{"formula": "orthorhombic BaCuLaO6Ti", "sg": "Pmma, no. 51", "xc": "r²SCAN", "electron mass (along a) [m_e]": 0.93, "electron mass (along b) [m_e]": 0.99}
{"formula": "triclinic CsF8Sn2V", "sg": "P-1, no. 2", "xc": "r2SCAN+U", "electron density of states mass [m_e]": 15, "effective density of conduction states at 300 K [per cm³]": 1.5e+21, "distance to the next conduction band of its spin [eV]": 1.36, "distance to the conduction bottom of the other spin [eV]": 1.13, "hole mass [m_e]": 14, "hole density of states mass [m_e]": 8.0}
{"formula": "tetragonal InPd15Sn4", "sg": "P4/mmm, no. 123", "xc": "r²SCAN", "reflectance (450 nm) [%]": 63, "reflectance (550 nm) [%]": 67, "reflectance (633 nm) [%]": 68, "reflectance (650 nm) [%]": 68}
{"formula": "CaRh6Si3As", "sg": "P-6m2", "xc": "r²SCAN", "unscreened plasma energy of free electrons [eV]": 3.31, "lowest plasmon [eV]": 20.08, "sunlight absorbed by an opaque piece [%]": 47, "daylight through a 10 nm film [%]": 22, "width of hyperbolic range [eV]": 0.00, "mean interband ε2 from 800 to 2500 nm": 29}
{"formula": "monoclinic AuCuSe3Te", "sg": "P21/m, no. 11", "xc": "r²SCAN", "interband onset [eV]": 0.67, "sunlight absorbed by an opaque piece [%]": 54, "daylight through a 10 nm film [%]": 30, "width of hyperbolic range [eV]": 0.00, "mean interband ε2 from 800 to 2500 nm": 11}
{"formula": "trigonal Cu2LuNaP2", "sg": "P-3m1, no. 164", "xc": "r²SCAN", "field gradient Vzz (Na) [×10²¹ V/m²]": -0.37, "field gradient's asymmetry (Na)": 0.00, "quadrupole coupling size (Na) [MHz]": 0.931, "highest NQR line (Na) [MHz]": 0.465, "field gradient Vzz (Lu) [×10²¹ V/m²]": 0.54, "field gradient's asymmetry (Lu)": 0.00}
{"formula": "rhombohedral CuF2Ni", "sg": "R-3m, no. 166", "xc": "r2SCAN+U+rVV10", "spin polarisation of current [%]": 2}
{"formula": "rhombohedral Ca2InPt3", "sg": "R-3m, no. 166", "xc": "r²SCAN", "states at Fermi level with spin-orbit coupling [per eV per atom]": 0.47}
{"formula": "trigonal Cl6KPuU", "sg": "P-31c, no. 163", "xc": "r2SCAN+U", "other spins edge below the valence band top [eV]": 4.82, "other spins edge above the conduction band bottom [eV]": 0.55}
{"formula": "Tl3Pu3SnS8", "sg": "R-3m", "xc": "HSE", "calculated band gap [eV]": 0.43}
{"formula": "orthorhombic CoGa2In", "sg": "Cmcm, no. 63", "xc": "r²SCAN", "shear modulus [GPa]": 45.6, "Young's modulus [GPa]": 119, "Poisson ratio": 0.30, "density [g/cm³]": 8.14, "hydrostatic bulk modulus [GPa]": 101, "universal anisotropy index": 2.5}
{"formula": "CsLa2CuS4", "sg": "Cmcm", "xc": "r2SCAN+rVV10", "mean electron effective mass [electron masses]": 0.77}
{"formula": "orthorhombic SnTiZn", "sg": "Amm2, no. 38", "xc": "r²SCAN", "states at the Fermi level per eV per atom of its element (Ti 3d)": 1.10, "states at the Fermi level per eV per atom of its element (Zn 3d)": 0.011, "states at the Fermi level per eV per atom of its element (Sn 5s)": 0.016, "states at the Fermi level per eV per atom of its element (Sn 5p)": 0.13}
{"formula": "monoclinic BaIn2O10Si3", "sg": "P21/m, no. 11", "xc": "r2SCAN+SOC", "valence spin splitting [meV]": 0.00, "valence spin splitting coefficient α [eV Å]": 0.00, "conduction spin splitting [meV]": 0.00, "conduction spin splitting coefficient α [eV Å]": 0.00}
{"formula": "Cr5Ir", "sg": "P4/mmm", "xc": "r²SCAN", "sizes of spin moments (with spin-orbit coupling, Ir) [μB]": 0.13, "net spin moment (with spin-orbit coupling) [μB per formula unit]": 3.01}
{"formula": "Sc2GaAl2", "sg": "Amm2", "xc": "r²SCAN", "interband ε2 (3 eV)": 15, "interband ε2 (5 eV)": 10}
{"formula": "monoclinic F10Hg4Ni", "sg": "C2/m, no. 12", "xc": "r2SCAN+U", "formation energy [eV per atom]": -1.70}
{"formula": "tetragonal MgPd7Se2", "sg": "I4/mmm, no. 139", "xc": "r²SCAN", "resistivity times mean free path along worst axis [×10⁻¹⁶ Ω m²]": 15.1}
{"formula": "cubic Cu4PdY", "sg": "F-43m, no. 216", "xc": "r²SCAN", "mean Bader basin volume (Y) [Å³]": 13.7, "mean Bader basin volume (Pd) [Å³]": 19.5, "mean Bader basin volume (Cu) [Å³]": 13.3}
{"formula": "tetragonal TiV", "sg": "P4/nmm, no. 129", "xc": "r²SCAN", "net magnetic moment [μB per atom]": 0.00}
{"formula": "triclinic C28H32N6", "sg": "P-1, no. 2", "xc": "r2SCAN+rVV10", "electron density of states mass [m_e]": 7.4, "effective density of conduction states at 300 K [per cm³]": 5.1e+20, "distance to the next conduction band [eV]": 0.00, "hole mass [m_e]": 39, "hole density of states mass [m_e]": 15, "effective density of valence states at 300 K [per cm³]": 1.5e+21}
{"formula": "monoclinic AsTa3", "sg": "C2/c, no. 15", "xc": "r²SCAN", "states at the Fermi level per eV per atom of its element (Ta 5d)": 0.61, "states at the Fermi level per eV per atom of its element (As 4s)": 0.007, "states at the Fermi level per eV per atom of its element (As 4p)": 0.062}
{"formula": "hexagonal Ni6Si4Sr", "sg": "P-6m2, no. 187", "xc": "r²SCAN", "plasma frequency [eV]": 3.34, "rms Fermi velocity [×10⁵ m/s]": 3.43, "resistivity times mean free path [×10⁻¹⁶ Ω m²]": 16.3, "lowest plasma frequency [eV]": 2.65, "highest plasma frequency [eV]": 4.41, "resistivity times mean free path along best axis [×10⁻¹⁶ Ω m²]": 9.88}
{"formula": "orthorhombic Cu2SiTe3", "sg": "Fdd2, no. 43", "xc": "r2SCAN+rVV10", "field gradient Vzz (Si) [×10²¹ V/m²]": -2.33, "field gradient's asymmetry (Si)": 0.79}